Computed values

According to PET-MAD-S 1.6 (machine-learned potential), niobium arsenide (space group I41md) has a formation energy of -0.8 eV/atom. According to PBEsol, Cl substituting for S (site 2 of 4) in Zn5S4Se (space group R3m) (6.25% Cl) has a lattice constant a of 3.857 Å, a lattice constant c of 46.95 Å, a mean distance from the doped site to its 4 nearest neighbours of 2.564 Å and a change in volume per atom of 1.525 %. At the r2SCAN+rVV10 level, substitutional O on the F site in rutile nickel(II) fluoride (space group P42/mnm) (-0.8% (001) epitaxial strain, dopant fraction 1/16) (remark: doubtful: it includes the strain energy of another functional's geometry) shows a substitution energy of 2.4 eV. According to PBEsol, a (110) slab of zincblende titanium monocarbide (5.0 Å thick) has a work function of 3.5 eV. As measured, TiC (Fm-3m) has a work function of 3.7 eV ((110) face). At the PBEsol level, a neutral O interstitial defect in PdAu3 (space group I4/mmm) (32-atom simulation cell, Au-rich chemical potentials) shows a formation energy of 2.2 eV. At the PET-OMAD-S+D3(BJ) (machine-learned potential) level, a sheet of BiSb5Se3Te6 (space group Cm) (layer count 1) shows a formation energy of -0.1 eV/atom. At the r2SCAN level, ordered AlP0.25As0.75 (space group Amm2) shows a calculated band gap of 1.7 eV. At the LDA level, In2AlGaO6 (space group Cm) shows an energy of mixing from InGaO3 and InAlO3 in the C2/m structure of 4.950 meV/atom. According to PBEsol, substitutional Au on the Cu site (site 1 of 2) in Cu3Ag (space group P4/mmm) (16.7% Au-doped, under -2% (001) epitaxial strain) has a density of states within about 0.4 eV of the Fermi level of 0.286 states/eV per atom. At the PBEsol level, a neutral Sn interstitial in Pb2TiSnO6 (space group I4mm) (30 atoms per supercell) shows a largest shift of a host atom of 0.987 Å. At the LDA level, a sheet of BiSbS3 (space group Cm) (2 layers) shows a mean electron effective mass of 0.41 m_e. According to PBEsol, SnGeSi2O8 (space group Immm) has a mean electronic relative permittivity of 3.995. At the PBE level, a (11-20) film of CdS (about 8 Å thick) shows an ionization energy of 6.0 eV. According to PET-OMAD-S (machine-learned potential), the (100) surface of tetragonal SrTiO3 (space group I4/mcm) (5.5 Å film) has a surface energy of 1.0 J/m2. According to PBEsol+D3(BJ), the (110) surface of γ-CuBr (space group F-43m) (10.1 Å film) (remark: doubtful: it includes the strain energy of another functional's geometry) has a surface energy of 0.3 J/m2. At the PBE level, MgCuPI (space group Pmm2) (remark: doubtful) shows a density of states within about 0.4 eV of the Fermi level of 0.411 states/eV per atom. According to PBEsol, substitutional Sn on the P site (site 1 of 3) in ordered InP0.6As0.4 (space group Cm) (Sn doping level: 16.7%) has a lattice constant a of 14.18 Å, a lattice constant b of 4.206 Å, a lattice constant c of 10.49 Å, a mean distance from the doped site to its 4 nearest neighbours of 2.753 Å and a change in volume per atom of 3.115 %. At the HSE06@PBE level, InAlS3 (space group R3c) shows a calculated band gap of 2.3 eV. At the r2SCAN level, substitutional Ga on the Si site in Cd2GeSiO6 (space group R3) (site fraction 1/4) shows a net spin moment of the cell of 1 μB and a largest spin moment on one atom of 0.075 μB. At the HSE06@PBE level, a sheet of Cd2ZnCl6 (space group C2/m) (1 layer) shows a calculated smallest direct gap of 5.373 eV. According to PBEsol, Zr2InC MAX phase has a lattice constant a of 3.331 Å, a lattice constant c of 14.93 Å, a density of 7.159 g/cm³, a mean distance to the nearest neighbour of 2.501 Å and a shortest distance between two atoms of 2.283 Å. In experiments on it, a = 3.34, c = 14.91 Å (MAX phase) and the density is 7.1 g/cm³ (theoretical density from lattice parameters). According to vdW-DF-C09, the (11-20) surface of wurtzite AlN (space group P63mc) (7.8 Å film) has an electron affinity of 3.1 eV. As measured, AlN (wurtzite, P63mc) has an electron affinity of 1.9 eV (298 K). According to HSE06@PBE, a sheet of W2MoS3Se3 (space group Cm) (number of layers: 2) has a calculated band gap of 1.7 eV. According to PBE, a (110) slab of AgBiO2 (space group Pmc21) (7.0 Å thick) has an electron affinity of 2.7 eV.